Simulation summary

compound  space group  system  method  result
orthorhombic ZrRhPdAu  #47  -0.8% uniaxial deformation along [010]  DFT (LDA)  DOS near EF (about ±0.2 eV) 0.193 states/eV per atom; average band velocity magnitude at EF 3.589 10⁵ m/s
orthorhombic CoBiS  #31  -  mBEEF  DOS near EF (about ±0.2 eV) 0.223 states/eV per atom